Calculated properties

## As2Te3, Cl substituting for Te (3-fold site) in a sheet, 16.7% Cl
r²SCAN results
remark: doubtful
change in the in-plane area per atom: 3.172 %